With AM05, we obtain for HfSbTe(1 0 0) (Immm, No. 71) (5.8 Å slab) (remark: doubtful: it includes the strain energy of another functional's geometry) a surface energy of 1.1 J/m².

Calculations on RbAgC₂(1 1 0) (P4/mmm, No. 123) (18.9 Å slab) with DFT-HSE06 yield a surface energy of 0.1 J/m².